First-principles data

| crystal | symmetry | system | measured | functional | remark | ionization potential [eV] |
|---|---|---|---|---|---|---|
| InP (indium phosphide) | P4₂/mnm | (001) facet, 18.7-Å-thick slab | InP (F-43m): ionisation energy = 5.7 eV (photoemission threshold) | WC | - | 5.07 |
| MgFeF4 | C2/c | (001) surface, 7.1 Å film | - | r2SCAN | - | 4.85 |
| CdSn3Se4 | P4/mmm | (110) surface, 11.8 Å film | - | BLYP | - | 3.93 |
| Ag2ZnSiO4 | I-4 | (100) surface, 7.4 Å film | - | r2SCAN | - | 6.54 |
| La2 O6 Pt1 Zn1 | R3̄ | (112̄0) facet, 5.7-Å-thick slab | - | HSE06 | - | 6.39 |
| Ca1 H1 Sb1 Zn1 | R3̄m | (112̄0) facet, 8.6-Å-thick slab | - | PBEsol | - | 4.30 |
| Cd1 Ge1 K2 Se4 | I4̄ | (100) facet, 3.8-Å-thick slab | - | HISS | - | 6.01 |
| Cd2 Hg1 S3 | P3m1 | (112̄0) facet, 6.2-Å-thick slab | - | PBE0@PBE | - | 6.77 |
| GeP (germanium phosphide) | P3̄m1 | atomically thin sheet, 1-layer | - | HSE06+D3(BJ) | - | 6.27 |
| Ge1 Si2 Sn1 | P2/m | (100) facet, hydrogen-terminated film, 20.0 Å thick | - | r2SCAN+rVV10 | - | 4.21 |
| Ca1 S5 Sr4 | I4/mmm | (100) facet, 4.2-Å-thick slab | - | BLYP | - | 4.47 |
| Ag1 Bi2 F1 O3 | P2₁/m | (010) facet, 8.9-Å-thick slab | - | r2SCAN+D4 | - | 5.04 |
| Al2 N4 Sc1 Y1 | R3m | (112̄0) facet, 7.8-Å-thick slab | - | HISS | - | 4.38 |
| F2 O6 P2 Zr1 | P3̄m1 | atomically thin sheet, number of layers: 2 | - | OFR2 | - | 7.76 |
| Cu3 P2 Y1 | P3̄m1 | (112̄0) facet, 3.9-Å-thick slab | - | PBEsol | - | 4.30 |
| Bi2 Sb4 Se3 Te6 | Cm | atomically thin sheet, number of layers: 2 | - | r2SCAN+D3(BJ) | doubtful | 5.11 |